DFT results

- MgCu₃S₂Se₂ [P3m1, No. 156]: DFT-LDA average DOS within approximately ±0.2 eV of the Fermi level 0.709 states/eV per atom
- CdSnSe₂ [P4mm, No. 99], using the CdSnS₂ cell parameters: r²SCAN+rVV10 average DOS within approximately ±0.2 eV of the Fermi level 0.212 states/eV per atom, avg. Fermi velocity vF 3.700 10⁵ m/s